DFT results

Task: estimate the r2SCAN+rVV10 result for rhombohedral ordered Cs0.5Na0.5SrCl3 [R3].
Answer: electron mass m* in the basal (ab) plane 0.46 m_e and electron effective mass along [001] 0.44 m_e

Task: estimate the r²SCAN result for rhombohedral CoNi [R-3m].
Answer: width of the energy range where the principal components of Re ε differ in sign 0.00 eV and average interband ε₂ between 800 and 2500 nm 41

Task: estimate the r²SCAN result for 119Sn Mössbauer spectroscopy of tetragonal AsP2Sn3 [I4/mmm].
Answer: average isomer shift relative to CaSnO3 or SnO2 2.47 mm/s

Q: What does r²SCAN give for orthorhombic Ca2Pt2Si3 [Cmcm]?
A: The nearest-neighbour Si–Si distance is 2.33 Å, the dNN(Pt–Si) is 2.41 Å and the dNN(Ca–Si) is 2.90 Å.